Simulation summary

crystal & symmetry & functional & result \\
\hline
AgInSn2S6 & C2/c & r²SCAN & density 4.66 g cm⁻³; formation energy ΔE$_{cp}$ relative to the most competing phases 11 meV per atom; cohesive energy of the solid 3.48 eV/atom \\
Nb$_{2}$TaSr$_{2}$CsO$_{8}$S$_{2}$ & P4/mmm, tetragonal & PBE & V/N 17.3 Å^3/atom \\
Sc$_{2}$TcO$_{5}$ (scandium technetium oxide) & C2/m, monoclinic & r²SCAN & V/N 11.5 Å^3/atom \\
CrIrO$_{4}$ (chromium iridium oxide) & P$\bar{4}$2$_{1}$m, tetragonal & r²SCAN & calculated energy gap 0.00 eV \\
H7P3O5Cl2 & P1 & r²SCAN+D4 & enthalpy of formation -1.05 eV/atom \\
KAuSn & P63/mmc & r²SCAN & density 6.07 g cm⁻³; cohesive energy of the solid 2.76 eV/atom; total density of states (TDOS) at E$_{F}$ 0.81 per eV per atom \\
Fe$_{2}$K$_{6}$Ge$_{5}$As$_{7}$ & Cm, monoclinic & r²SCAN & enthalpy of formation -0.37 eV/atom \\
scheelite-type ytterbium orthoarsenate & - & PBEsol & Hubbard-I f-to-conduction-band excitation energy 7.8 eV \\